w-AlN, Cl_i center, q = +1, defect density 1×10²⁰ cm⁻³, RTA at 300 K, without phonon-carrier scattering by r2SCAN + T-matrix and Boltzmann transport (remark: this method missed its lab check on dopants that give free carriers; the defect's scattering is probably a little low) → upper cutoff frequency for 50% of the cumulative phonon thermal conductivity 2.9 THz, MFP below which phonons contribute 50% of the lattice thermal conductivity 550 nm
zincblende GeSi, Al_Si center, single-mode RTA at T = 300 K, ordered approximant, net defect charge -1 e, 1×10²⁶ defects/m³, e-ph scattering omitted by PBEsol (partly with r2SCAN force constants) + T-matrix and Boltzmann transport (remark: the same calculation in r2SCAN missed its lab check on dopants that give free carriers; the change in the bonds probably reaches beyond the atoms calculated; the real, disordered material conducts heat much less well) → upper cutoff frequency for 50% of the cumulative phonon thermal conductivity 1.7 THz, MFP below which phonons contribute 50% of the lattice thermal conductivity 920 nm
MgO [Fm-3m], P_Mg center, q = +3, defect density 1×10²⁰ cm⁻³, RTA at 300 K, without phonon-carrier scattering by PBEsol (partly with r2SCAN force constants) + T-matrix and Boltzmann transport (remark: the same calculation in r2SCAN missed its lab check on dopants that give free carriers; the defect's scattering is probably a little low) → upper cutoff frequency for 50% of the cumulative phonon thermal conductivity 5.4 THz, MFP below which phonons contribute 50% of the lattice thermal conductivity 36 nm
zincblende GaAs, Li_Ga center, q = -2, defect density 1×10²⁰ cm⁻³, RTA at 300 K, without phonon-carrier scattering by HSE06 (partly with r2SCAN force constants) + T-matrix and Boltzmann transport (remark: the same calculation in r2SCAN missed its lab check on dopants that give free carriers; the defect's scattering is probably a little low; the change in the bonds probably reaches beyond the atoms calculated; from a small supercell, whose images affect the defect strongly) → upper cutoff frequency for 50% of the cumulative phonon thermal conductivity 1.4 THz, MFP below which phonons contribute 50% of the lattice thermal conductivity 230 nm
3C-SiC [F-43m], Ag on Si's site, neutral, 3 unpaired electrons, 1e20 defects/cm³, 300 K, relaxation-time approximation by PBEsol (partly with r2SCAN force constants) + T-matrix and Boltzmann transport (remark: the same calculation in r2SCAN missed its lab check; leaves out scattering by the defect's spin or reorientation; may not be converged in the phonon mesh; from a small supercell, whose images affect the defect strongly) → upper cutoff frequency for 50% of the cumulative phonon thermal conductivity 3.2 THz, MFP below which phonons contribute 50% of the lattice thermal conductivity 230 nm
BN [F-43m], Mo_B center, defect density 1e20 cm-3, +1 charge state, 2 unpaired spins, 300 K, BTE-RTA, electron-phonon scattering not included by PBEsol (partly with r2SCAN force constants) + T-matrix and Boltzmann transport (remark: the same calculation in r2SCAN missed its lab check on dopants that give free carriers; the defect's scattering is probably a little low; leaves out scattering by the defect's spin or reorientation; from a small supercell, whose images affect the defect strongly) → upper cutoff frequency for 50% of the cumulative phonon thermal conductivity 12 THz, MFP below which phonons contribute 50% of the lattice thermal conductivity 96 nm
wurtzite GaN, Fe_Ga center, defect conc. 1E20/cm³, zero charge, 5 unpaired e⁻, temp. 300 K, relaxation-time approx. by HSE06 (partly with r2SCAN force constants) + T-matrix and Boltzmann transport (remark: the same calculation in r2SCAN missed its lab check; leaves out scattering by the defect's spin or reorientation) → upper cutoff frequency for 50% of the cumulative phonon thermal conductivity 3.1 THz, MFP below which phonons contribute 50% of the lattice thermal conductivity 450 nm
C [Fd-3m], vacancy on C's site, charge +2, no free-carrier scattering, 1e20 defects/cm³, 300 K, relaxation-time approximation by HSE06 (partly with r2SCAN force constants) + T-matrix and Boltzmann transport (remark: the same calculation in r2SCAN missed its lab check on dopants that give free carriers; from a small supercell, whose images affect the defect strongly; a lower structure may have been missed; this charge state may not be the stable one) → upper cutoff frequency for 50% of the cumulative phonon thermal conductivity 5.3 THz, MFP below which phonons contribute 50% of the lattice thermal conductivity 2400 nm
corundum (Al2O3), Ni_Al center, defect density 1e20 cm-3, -1 charge state, 2 unpaired spins, 300 K, BTE-RTA, electron-phonon scattering not included by r2SCAN + T-matrix and Boltzmann transport (remark: this method missed its lab check on dopants that give free carriers; the defect's scattering is probably a little low; leaves out scattering by the defect's spin or reorientation) → upper cutoff frequency for 50% of the cumulative phonon thermal conductivity 4.4 THz, MFP below which phonons contribute 50% of the lattice thermal conductivity 58 nm
bixbyite In2O3 [Ia-3], vacancy on O's site, charge +2, no free-carrier scattering, 1e20 defects/cm³, 300 K, relaxation-time approximation by PBEsol (partly with r2SCAN force constants) + T-matrix and Boltzmann transport (remark: the same calculation in r2SCAN missed its lab check on dopants that give free carriers; the defect's scattering is probably a little low; the change in the bonds probably reaches beyond the atoms calculated; a lower structure may have been missed; this charge state may not be the stable one) → upper cutoff frequency for 50% of the cumulative phonon thermal conductivity 1.3 THz, MFP below which phonons contribute 50% of the lattice thermal conductivity 120 nm
zinc-blende AlAs [F-43m], P on Al's site, neutral, 1e20 defects/cm³, 300 K, relaxation-time approximation by PBEsol (partly with r2SCAN force constants) + T-matrix and Boltzmann transport (remark: the same calculation in r2SCAN missed its lab check; from a small supercell, whose images affect the defect strongly; the force constants are rough) → upper cutoff frequency for 50% of the cumulative phonon thermal conductivity 2.4 THz, MFP below which phonons contribute 50% of the lattice thermal conductivity 100 nm
β-Ga2O3 [C2/m], P_O center, RTA solution at 300 K, 3-coordinated O site shared by two Ga tetrahedra, net charge -1, phosphorus shifted off the lattice site, N_defect = 1×10^20 cm^-3, phonon–carrier scattering omitted by HSE06 (partly with r2SCAN force constants) + T-matrix and Boltzmann transport (remark: the same calculation in r2SCAN missed its lab check on dopants that give free carriers; the defect's scattering is probably a little low) → upper cutoff frequency for 50% of the cumulative phonon thermal conductivity 2.0 THz, MFP below which phonons contribute 50% of the lattice thermal conductivity 70 nm
zinc-blende GaP [F-43m], Y on Ga's site, neutral, 1e20 defects/cm³, 300 K, relaxation-time approximation by PBEsol (partly with r2SCAN force constants) + T-matrix and Boltzmann transport (remark: the same calculation in r2SCAN missed its lab check; from a small supercell, whose images affect the defect strongly) → upper cutoff frequency for 50% of the cumulative phonon thermal conductivity 1.5 THz, MFP below which phonons contribute 50% of the lattice thermal conductivity 170 nm
monoclinic HfO2, O vacancy, O site with CN = 3, q = +2, defect conc. 1E20/cm3, T = 300 K, relaxation-time approx., excl. free-carrier scattering by PBEsol (partly with r2SCAN force constants) + T-matrix and Boltzmann transport (remark: the same calculation in r2SCAN missed its lab check on dopants that give free carriers; the defect's scattering is probably a little low; the host's anharmonic force constants fit less well than usual; a lower structure may have been missed; this charge state may not be the stable one) → upper cutoff frequency for 50% of the cumulative phonon thermal conductivity 2.1 THz, MFP below which phonons contribute 50% of the lattice thermal conductivity 39 nm
ZnInGaO4 [R3m], Nb_In center, single-mode RTA at T = 300 K, ordered approximant, net defect charge +2 e, 1×10²⁶ defects/m³, e-ph scattering omitted by PBEsol (partly with r2SCAN force constants) + T-matrix and Boltzmann transport (remark: the same calculation in r2SCAN missed its lab check on dopants that give free carriers; the defect's scattering is probably a little low; the change in the bonds probably reaches beyond the atoms calculated; the real, disordered material conducts heat much less well) → upper cutoff frequency for 50% of the cumulative phonon thermal conductivity 1.3 THz, MFP below which phonons contribute 50% of the lattice thermal conductivity 220 nm
cubic BAs [F-43m], C_B center, q = +1, defect density 1×10²⁰ cm⁻³, RTA at 300 K, without phonon-carrier scattering by PBEsol (partly with r2SCAN force constants) + T-matrix and Boltzmann transport (remark: the same calculation in r2SCAN missed its lab check on dopants that give free carriers) → upper cutoff frequency for 50% of the cumulative phonon thermal conductivity 5.0 THz, MFP below which phonons contribute 50% of the lattice thermal conductivity 500 nm